With r²SCAN, we obtain for the B_{i}^× defect in Pt7Ni intermetallic (space group Fm-3m) (32-atom supercell, elemental reference states) (remark: doubtful) a formation energy of -0.2 eV.
With PET-MAD-S 1.6 (machine-learned potential), we obtain for the V_{Pb}^× defect in lead osmium oxide (PbOsO3) (space group I4_1/amd) (40-atom supercell, elemental reference states) a formation energy of 0.8 eV.
With r2SCAN+D3(BJ), we obtain for the v_{In}^× defect in scandium vanadium indium nitride (Sc2VInN) (space group P4/mmm) (30-atom supercell, elemental reference states) (remark: doubtful: it includes the strain energy of another functional's geometry) a formation energy of 3.3 eV.
Calculations on the Sr_{i}^× defect in SrCuTeO6 (space group P312) (27-atom supercell, elemental reference states) with SevenNet-0 (machine-learned potential) yield a formation energy of -5.8 eV.
With AM05, we obtain for the V_{Pd}^× defect in SrPd2Au4 intermetallic (space group I4/mmm) (28-atom supercell, elemental reference states) (remark: doubtful: it includes the strain energy of another functional's geometry) a formation energy of 1.5 eV.
Calculations on the V_{F}^× defect in NaNiSO4F (space group C2/c) (32-atom supercell, elemental reference states) with r2SCAN+rVV10 (remark: not the ground state; doubtful: it includes the strain energy of another functional's geometry) yield a formation energy of 5.1 eV.
With AM05, we obtain for the V_{Ni}^× defect (site 1 of 2) in RuPtNi2Al4 intermetallic (space group P4/mmm) (32-atom supercell, elemental reference states) (remark: doubtful: it includes the strain energy of another functional's geometry) a formation energy of 0.9 eV.
Calculations on a neutral Ca vacancy in BaCaAu2Sb2 (space group P-3m1) (24-atom cell, from the pure elements) with r²SCAN yield a formation energy of 3.5 eV.
With r²SCAN, we obtain for the Li_{Mg}^× defect in lithium magnesium zinc nitride (Li2MgZnN2) (space group R3m) (24-atom supercell, elemental reference states) a formation energy of 1.7 eV.
Calculations on the Cu_{Au}^× defect in Au4Cu3In intermetallic (space group C2/m) (32-atom supercell, elemental reference states) with DFT-LDA (remark: doubtful: it includes the strain energy of another functional's geometry) yield a formation energy of 0.6 eV.
Calculations on the V_{Se}^× defect (site 1 of 3) in platinum niobium selenide (PtNb2Se6) (space group C2/m) (27-atom supercell, elemental reference states) with rVV10 yield a formation energy of 2.5 eV.
Calculations on the V_{N}^× defect (site 2 of 3) in Hf2Zr3C2N3 (space group Cm) (30-atom supercell, elemental reference states) with GGA-PBEsol yield a formation energy of 3.5 eV.